Crystal & Theory & Remark & Shortest O-Ir distance (adsorbate O, surface Ir) [Å] & Shortest C-Ir distance (adsorbate C, surface Ir) [Å] & Intra-adsorbate O–C bond length [Å] & Maximum C-C bond length within the adsorbate [Å] \\
\hline
cyclo[CCH(O)CH$_{2}$CH$_{2}$CCHCH$_{2}$CH$_{2}$] surface species on iridium (100) & rev-vdW-DF2 & some starts fell apart, so it may be short-lived & 2.08 & 2.06 & 1.45 & 1.56 \\